Simulation summary

| crystal | space group | theory | direction-averaged hole mass [m0] |
|---|---|---|---|
| Ag2AlBS4 | I-4 | r2SCAN, without spin-orbit coupling, averaged at 300 K, over all directions | 1.15 |